Computed values

[optB88-vdW on rev-vdW-DF2 geometries] pristine Ni(111), ordered monolayer of the carboxylic acid C3H6O2 (R-COOH → RCOO* + ½ H2, R = ethyl), grafting density 5.5 molecules/nm², 2 per simulation cell (remark: not checked against measurements; uncertain by about 0.2 μB): change in the ferromagnetic slab's spin moment on coating = 0.2 μB per molecule
[rev-vdW-DF2] pristine Co(0001), ordered monolayer of the carboxylic acid C13H23F3O2 (R-COOH → RCOO* + ½ H2, R = 12,12,12-trifluorododecyl), grafting density 3.17 molecules/nm², 1 per simulation cell (remark: not checked against measurements; uncertain by about 0.2 μB): change in the ferromagnetic slab's spin moment on coating = -0.1 μB per molecule